Within GGA-PBEsol, the band of the Si-O stretch of OH bonded to Hf and Si (mixed with the C-C stretch of CH3 bonded to C; one mode per cell) at the reacting site after the step O-H* + Hf(OiPr)4 → O-Hf(OiPr)3* + iPrOH on α-cristobalite SiO$_{2}$(101) with a single-silanol density of 4.9 nm⁻² (1.6 nm² cell) (remark: not checked against measurements; another conformer than in r2SCAN+rVV10; the product may have lower forms; rough, from few k-points) is found to have an integrated IR absorption intensity per cell, summed over both in-plane polarisations of 130 km/mol.